Calculated properties

[GGA-PBEsol] In5GaSb6 (space group C222, orthorhombic): volume = 33.6 Å³ per atom
[SCAN+rVV10] TaVSn2Se8 (space group P-1, triclinic) (remark: doubtful: it includes the strain energy of another functional's geometry): formation energy = -0.55 eV per atom
[r²SCAN] SrMg5 (space group P6/mmm): lowest optical phonon at the zone centre (negative if imaginary) = 74.03 cm⁻¹
[PET-OMat-S (machine-learned potential)] TaPt5 (space group C2/m): bulk modulus = 247 GPa
[MACE-MPA-0 (machine-learned potential)] WIr2Ga (space group P4/mmm, tetragonal) (remark: without LO-TO splitting): highest zone-center phonon = 173 cm⁻¹
[HSE] FePt3Cd2 (space group P4/mmm, tetragonal), in the FePt3Zn2 lattice: density of states within about 0.2 eV of the Fermi level = 0.334 states/eV per atom, spin polarisation near the Fermi level = -35.86 %, largest spin moment on one atom = 3.603 μB
[HSE] BaLaNO (space group R3m, rhombohedral): lattice constant a = 3.790 Å, lattice constant c = 19.01 Å, density = 6.452 g/cm³, mean distance to the nearest neighbour = 2.599 Å, shortest distance from La to its first shell of neighbours = 2.485 Å, longest distance from La to its first shell of neighbours = 2.704 Å
[mTASK] Bi2Si3O9 (space group P63/m), +2.4% uniaxial strain along [1-100]: computed band gap = 5.62 eV
[HSE] Zr2Ag2Mg3Sn (space group Fmmm, orthorhombic): density of states within about 0.2 eV of the Fermi level = 0.487 states/eV per atom
[GGA-PBEsol] Ti5VAg8 (space group Cmmm, orthorhombic) (remark: not the ground state): lattice constant a = 4.632 Å, lattice constant b = 21.27 Å, lattice constant c = 4.632 Å, density = 8.393 g/cm³, mean distance to the nearest neighbour = 2.755 Å, shortest distance from Ti to its first shell of neighbours = 2.742 Å
[r²SCAN] BaSrZrTaO6 (space group P4/nmm, tetragonal), shear strain of +1.5% between the [001] and [110] directions: density of states within about 0.4 eV of the Fermi level = 0.197 states/eV per atom, energy relative to the unstrained cell = 0.716 meV/atom, shear stress = 1.073 GPa
[r²SCAN] Mg2Ru2O7 (space group Fd-3m): density = 5.003 g/cm³, mean distance to the nearest neighbour = 1.965 Å, lattice constant a = 9.875 Å, mean distance from the Mg site to its 2 nearest neighbours = 2.138 Å